DFT results

formula & symmetry & case & method & result \\
\hline
BiSbSe$_3$ & R3m & - & PBE+D3(BJ) & minimum optical phonon frequency ω$_{min}$ at the Γ point (imaginary modes negative) 48.47 1/cm \\
GaAlSb2 & P3m1 & (11-20) surface, 8.8 Å film & PBE0@PBE & calculated smallest valence-to-conduction band gap at the same k-point 2.457 eV \\
AuPdSn$_2$(11-20) surface & P-3m1 & 4.2 Å film & PET-OMat-S (machine-learned potential) & surface energy γ 0.60 J/m² \\
ScIn$_2$AlGa$_2$N$_6$ & Cm & - & r²SCAN & cell length a 12.20 angstrom; lattice constant b 3.330 angstrom; length of lattice vector c 7.952 angstrom \\
ordered Sn$_{0.5}$Ge$_{0.5}$(001) surface & Pmma & 18.5 Å film, hydrogen-capped & PBEsol & density of states N(E) averaged over approximately E$_F$ ± 0.2 eV 0.052 states/eV per atom; surface formation energy with respect to the bulk and H$_2$ molecules 0.776 J/m² \\
TaWO$_4$ & P-6m2 & niobium incorporated on the tantalum sublattice, 1 in 4 & optB88-vdW & density of states N(E) averaged over approximately E$_F$ ± 0.4 eV 0.331 states/eV per atom \\
Al$_3$Nb$_3$N$_8$ & P-6 & - & SevenNet-l3i5 (machine-learned potential) & single-crystal elastic constant C44 34.49 GPa; highest Γ-point phonon frequency of the simulation cell 895.7 1/cm; polycrystalline Poisson's ratio ν (Hill average) 0.386; aggregate compressional wave velocity V$_P$ 6.770 km/s; S-wave velocity of the polycrystalline material 2.923 km/s; Debye temperature Θ$_D$ from the average sound velocity 404.4 K \\
CdZnSeTe(11-20) surface & P3m1 & 4.3 Å film & PBE & mean distance to the closest neighbouring atom 2.517 angstrom; z$_{max}$ − z$_{min}$ of the slab's atomic positions 3.088 angstrom; shortest interatomic distance 2.408 angstrom \\